Calculations on a surface Cu atom (bonded to 9 Cu, and to O of the adsorbate; 0.1 Å above the adsorbate-free surface's top heavy atom; one of 2 alike) beside intact adsorbed hexafluoroacetylacetone (enol) on bare (111)-oriented copper surface (coverage = 1.14/nm2) with r²SCAN+rVV10 yield a min. Cu-Cu bond distance of 2.51 angstrom, a longest Cu–Cu bond length of 2.61 angstrom and a Cu(surface)-O(adsorbate) bond distance of 2.06 angstrom.